monoclinic Ir1 La2 Zn3 in Cm / DFT (r2SCAN) / density: 8.59 g/cm³ / energy above competing phases: 28 meV/atom / cohesive energy: 3.75 eV/atom / states at Fermi level: 0.57 per eV per atom
rhombohedral N4 Sc3 Zr2 in R-3m / DFT (r2SCAN) / density: 5.23 g/cm³ / energy above competing phases: 61 meV/atom / cohesive energy: 6.60 eV/atom / states at Fermi level: 0.32 per eV per atom
LuAlO3 in Pnma / r2SCAN+rVV10 / density: 8.43 g/cm³ / energy above competing phases: -7 meV/atom / cohesive energy: 7.06 eV/atom; vs measured: density 8.34 g/cm³ (perovskite, single crystal)
cubic CaTiO3 / DFT (r2SCAN) / density: 3.95 g/cm³ / cohesive energy: 6.44 eV/atom; vs measured: CaTiO3 (orthorhombic, Pnma): density 4.1 g/cm³
Gd(OH)2Cl in P21/m / DFT (r2SCAN) / density: 5.19 g/cm³ / energy above competing phases: -48 meV/atom / cohesive energy: 4.88 eV/atom
tetragonal Fe8 Zn1 in I4/mmm / DFT (r2SCAN) / density: 7.92 g/cm³ / energy above competing phases: 14 meV/atom / cohesive energy: 4.30 eV/atom / states at Fermi level: 0.60 per eV per atom
TlNi3S3 in P63/m / DFT (r2SCAN) / density: 6.09 g/cm³ / energy above competing phases: 26 meV/atom / cohesive energy: 3.98 eV/atom / states at Fermi level: 0.11 per eV per atom
orthorhombic Ir1 Nb1 Ni2 in Cmcm / DFT (r2SCAN) / density: 12.81 g/cm³ / energy above competing phases: -19 meV/atom / cohesive energy: 6.15 eV/atom / states at Fermi level: 0.37 per eV per atom
triclinic Ba5 Ir4 O18 V1 in P1 / DFT (r2SCAN) / density: 6.74 g/cm³ / energy above competing phases: 158 meV/atom / cohesive energy: 5.24 eV/atom
cubic Ca7 Hg1 In16 O32 in P-43m, spin-paired calculation / r2SCANh / density: 5.93 g/cm³
tetragonal Br1 N3 Rb2 in P4/mbm / r2SCAN+rVV10 / density: 3.49 g/cm³ / energy above competing phases: -7 meV/atom / cohesive energy: 3.74 eV/atom
tetragonal Li4 O5 Ta1 in I4/m / DFT (PBEsol) / density: 5.38 g/cm³ / energy above competing phases: 106 meV/atom / states at Fermi level: 0.50 per eV per atom
LaGeBi in Cmcm / DFT (r2SCAN) / density: 8.09 g/cm³ / energy above competing phases: 53 meV/atom / cohesive energy: 4.19 eV/atom / states at Fermi level: 0.29 per eV per atom
rhombohedral Ir3 Lu2 Si1 in R-3m / DFT (r2SCAN) / density: 15.78 g/cm³ / energy above competing phases: -16 meV/atom / cohesive energy: 6.84 eV/atom / states at Fermi level: 0.55 per eV per atom
SrZn7Hf8F48 in R-3, no spin / PBE0 / density: 4.61 g/cm³
Zn2SnGeAs4 in I-4 / r2SCAN+rVV10 / density: 5.47 g/cm³ / energy above competing phases: 6 meV/atom / cohesive energy: 3.12 eV/atom